Simulation summary

α-cristobalite SiO2(101) surface with 4.9 single silanol groups/nm², reaction O-H* + Si(OMe)4 + H2O → O-Si(OMe)3* + MeOH + H2O (first ligand exchange), 1.63 nm² cell; rev-vdW-DF2//r2SCAN+rVV10 (remark: not checked against measurements); pre-reaction co-adsorption energy of both molecules, negative if bound -1.75 eV; E_rxn (non-interacting reactants to non-interacting products) -0.66 eV; reaction energy at the best site found, after byproduct desorption and relative to the separated reactants -0.80 eV; reaction energy ΔE from non-interacting reactants to adsorbed products, desorption not included -1.67 eV; E_des, both gas-phase products 1.01 eV